Calculated properties

Calculations on a N-on-Al antisite in wurtzite aluminum nitride (space group P6$_3$mc) (overall spin moment 0 μB when the defect charge is 0, 1 μB when it is -1, metastable arrangement when it is -1) with DD-r2SCAN (remark: a lower electronic state was found; other motions may carry the capture; such barriers missed their lab check, and real ones can be far lower) yield an E$_b$ (Marcus), hole capture, q = -1 of 0.20 eV.
Calculations on one Xe atom in Si$_4$O$_5$N$_2$ with an amorphous structure (bottleneck of one cell, ring = 8 Si + 3 N + 5 O, d(bottleneck center–nearest atom) = 1.74 Å in the unperturbed host, guest–host d$_{min}$ = 2.68 Å for Xe···O) with PBE0-D3(BJ) on r2SCAN+rVV10 geometries (remark: not checked against measurements; a learned potential made the glass) yield an activation energy of permeability (peak of the lowest-barrier path across the glass, gas-phase reference) of 2.61 eV and an E$_{TS}$ − E$_{min}$ for diffusion (TS: highest point of the easiest path through the glass, min: lowest-energy site) of 2.31 eV.
With transition-state theory on rev-vdW-DF2//r2SCAN+rVV10, we obtain for the reaction [CH3O3S]* + MoCl5 → Cl* + [CH3O3S]MoCl4 at a full inhibitor layer of methanesulfonic acid (bound by MeSO3H + OH* → CH3SO3* + H2O; 3.6 per nm²) on amorphous Al$_2$O$_3$ surface with an OH density of 7.2 nm⁻² (1.11 nm² supercell, gas pressure 10 Pa) (remark: not checked against measurements; from a constrained structure, not a true saddle; in the adsorbed product the ligand only bridges to the surface; one patch of a glass that a learned potential made; the slab has a lower form; the true top may be higher; with estimated vibrations) a log10 of the net rate per site in s⁻¹ at 250 °C, for this reaction in the absence of competing ones of -6.7, a log10 of the net rate per site in s⁻¹ at 400 °C, for this reaction in the absence of competing ones of -5.7 and a log10 of the net rate per site in s⁻¹ at 550 °C, for this reaction in the absence of competing ones of -5.1.
Calculations on CH$_2$CHCCH/β-Mo$_2$N(001) (mixed Mo/N termination) with rev-vdW-DF2 (remark: this method missed its lab check on binding energies; the program warned about an electronic state) yield a harmonic ΔG$_{ads}$ at 200 °C, 10 Pa of -2.22 eV, a harmonic ΔG$_{ads}$ at 300 °C, 10 Pa of -1.92 eV and a harmonic ΔG$_{ads}$ at 400 °C, 10 Pa of -1.62 eV.
Calculations on gaseous CrCl3⁺ (triplet, cation of: chromium trichloride) with ωB97X-D3(BJ) yield a zero-point energy E$_{ZP}$ of 0.112 eV.
With ωB97M-V/C-PCM//B3LYP-D4, we obtain for Ti–N bond cleavage in Ti(OH)$_3$-NHTi(OH)$_3$ (a cluster model of an oxidized titanium nitride surface) by HCl in aqueous solution (3 extra explicit H2O, [preassociated etchant] = 1 M, via initial coordination of the entering group to the metal) (remark: this method missed its lab check; the metal has fewer neighbors than in many solids, so may react far more easily than its film; the metal may hold too few waters; ωB97M-V's barriers on metals are below measured ones; forms with a further bridge, which can be much lower, were left out) an activation free energy at 25 °C (largest rise from the reactants or any earlier minimum) of 0.0 kJ mol⁻¹ and a log10 of the per-bond transition state theory rate in s⁻¹ at 25 °C with 1 M preformed etchant complex of 12.8.
Calculations on an O atom (in C5MoO5; bonded to C, and to Mo of the surface; O-C 1.25 Å, O-surface Mo 2.17 Å) of reacted Mo(CO)6 (split into C5MoO5 (on Mo and O) and CO (on Mo)) on half-monolayer (2×1) phase of O in triply coordinated sites on Mo(110) (surface concentration Γ = 0.89 nm⁻²) with r2SCAN ΔSCF on r2SCAN+rVV10 geometries (remark: its lab check passed, but had no case like this; other products may be lower) yield an O 1s core-level binding energy relative to E$_F$ (calibrated against one experimental peak) of 530.92 eV.
With r2SCAN, we obtain for an O atom (bonded to 4 In; 2.94 Å from the defect) at an O vacancy (charge 0; the missing O was bonded to 2 In and 2 Ga; nearest metals Ga at 1.8 Å, In at 1.9 Å, Ga at 2.2 Å, In at 2.7 Å and Ga at 3.3 Å) in a-In-Ga-O (cation ratio In:Ga = 3:1) (remark: such values missed their lab check; a learned potential made the glass; it may ionize in a larger cell) a C_Q(¹⁷O) of 1.63 MHz and an asymmetry parameter η of the electric field gradient tensor of 0.37.